r²SCAN predicts that Zr4TaWTc4C5 (P4mm) has a density of 9.80 g/cm³, a cohesive energy of 7.39 eV/atom and a states at Fermi level of 0.29 per eV per atom.